Simulation summary

hexagonal SrP(10-10)/cubic calcium selenide (100) / r2SCAN+rVV10 with HSE06 band edges / valence band offset (SrP relative to CaSe): 1.28 eV / conduction band offset (SrP relative to CaSe): -0.426 eV
cubic boron nitride (110) on orthorhombic barium carbonate (101) / r2SCAN+rVV10 / work of separation: 0.868 J/m² / minimum distance across the interface d_min: 1.58 Å / interface dipole potential: 2.85 eV